Compound & Symmetry & Functional & Remark & Result \\
\hline
6R-calcium digermanide & - & DFT (r2SCAN) & metallic, and in good metals electrons carry most of the heat & bulk/shear modulus ratio 1.44; longitudinal wave speed c_L 5.00 km s⁻¹; shear wave velocity 3.00 km s⁻¹; average sound velocity 3.32 km s⁻¹; Debye temperature (Θ_D) 345 K; minimum lattice thermal conductivity 0.75 W m⁻¹ K⁻¹ \\
KLiBaZnF6 & F-43m & DFT (r2SCAN) & - & mean Bader atomic volume of potassium 17.2 Å3; mean Bader atomic volume of lithium 2.8 Å3; mean Bader atomic volume of barium 22.4 Å3; mean Bader atomic volume of zinc 8.1 Å3; mean Bader atomic volume of fluorine 13.3 Å3 \\
K3InV2O8 & P-3m1 & DFT (r2SCAN) & - & formation energy -2.41 eV per atom \\
PaRuPH & P4/nmm & DFT (r2SCAN) & - & λ at the reflectance dip 570 nm; reflectance at the dip 46 % \\
Cs2Se3 & Cmc2_1 & hybrid DFT (HSE06) & - & theoretical band-gap energy 1.65 eV \\
arsenic monoselenide & Pmma & r2SCAN+rVV10 & - & NN As–Se separation 2.41 Å \\
Ge2Sb2Se5 & P-3m1 & GW (G₀W₀@r2SCAN) & - & theoretical minimum direct band gap 0.51 eV; Z(VBM) 0.76; Z factor at the conduction band edge 0.77; theoretical E_g^SOC 0.43 eV; theoretical minimum vertical band gap in the presence of SOC 0.43 eV \\
CaP2N4 & Cc & DFT (r2SCAN) & - & shear modulus of elasticity 71.1 GPa; elastic modulus (E) 178 GPa; Poisson coefficient 0.25; crystallographic density D_x 3.22 g/cm^3; B 112 GPa; elastic anisotropy index Aᵁ 1.4 \\